First-principles data

compound & system & theory & remark & E$_B$(Al 2p3/2) (adsorbate-free surface E$_{vac}$ = 0, calibrated to one experimental line) [eV] \\
\hline
amorphous Al$_2$O$_3$ surface with F at an areal density of 7.2 atoms/nm² & surface Al atom (bonded to F and 3 O, and to F of the adsorbate; 3.5 Å below the adsorbate-free surface's top heavy atom) beside reacted MoF6 (turned into F6MoO (with O from the slab, on Al)), coverage 0.90 × 10¹⁴ cm⁻² & r2SCAN ΔSCF on r2SCAN+rVV10 geometries & its lab check passed, but had no case like this; one small patch, and a learned potential made the glass; the surface is metastable, as it has a lower form; its calibration, in a metal, may not carry over; other products may be lower & 81.49 \\